Compound, Symmetry, Case, Theory, Remark, Result
Mg2BO3F, "Pnma, No. 62", "(210)-oriented surface, terminated by O2F over O", r2SCAN, -, specific surface energy 0.83 J/m^2
wurtzite InN, -, sulfur replacing nitrogen, HSE06, further charges may be stable, trap level E_t − E_v (+1/0) 0.67 eV; trap depth E_c − E_t (+1/0) 0.00 eV
ordered Mg0.25Cd0.5Zn0.25Te, "I-4, No. 82", missing zinc atom, HSE06, further charges may be stable, trap level E_t − E_v (+2/0) 0.20 eV; trap depth E_c − E_t (+2/0) 1.94 eV; trap level E_t − E_v (0/-2) 0.75 eV; trap depth E_c − E_t (0/-2) 1.39 eV
InBa3Se4Cl, "I4/mcm, No. 140", "(112)-oriented surface, terminated by a half-occupied layer of In2Cl2 over Se, from the bulk band edges", HSE06, -, electron affinity (EA) 2.69 eV
MgSe2O5, "Pbcn, No. 60", "(110)-oriented surface, terminated by O over Mg, from the bulk band edges", HSE06, -, ionization potential 7.12 eV
NaUO5B, "Pbcm, No. 57", "(100)-oriented surface, terminated by Na over O, from the bulk band edges", HSE06, -, electron affinity (EA) 3.17 eV
CuNi3Sr2Si2, "P3m1, No. 156", "(10-10)-oriented surface, terminated by a half-occupied layer of SrNiCu over 2 Si and, on the other side, terminated by a half-occupied layer of SrNiCu over SrNi2", r2SCAN, -, γ_avg 1.46 J/m^2; mean surface stress (f_xx + f_yy)/2 (tension positive) 1.0 N/m
A-type La2O3, -, complex formed by a native oxygen interstitial and aluminum replacing lanthanum, HSE06, the host may rearrange around Al_La–O_i(+2), trap level E_t − E_v (+2/+1) 1.08 eV; trap depth E_c − E_t (+2/+1) 4.22 eV
Ni7Si8, "P2/m, No. 10", "(10-1)-oriented surface, terminated by Ni2Si2 over 2 Si", r2SCAN, -, vacuum work function 4.44 eV
BeSnF4, P21/m, -, r2SCAN+rVV10, -, E above hull 10 meV atom⁻¹; cohesion energy 4.79 eV atom⁻¹; crystallographic density D_x 4.07 g/cm³; DFT+SOC formation energy -2.970 eV atom⁻¹
ZrMgN2, "R-3m, No. 166", -, r2SCAN with HSE06 band edges, -, p-type limit of E_F − E_V 1.40 eV; n-type doping limit below the CBM -0.15 eV
Mg4RhPd, P4/mmm, "(100) surface, ending in half a plane of Mg2Pd over Mg2Rh", r2SCAN, -, specific surface energy 1.40 J/m^2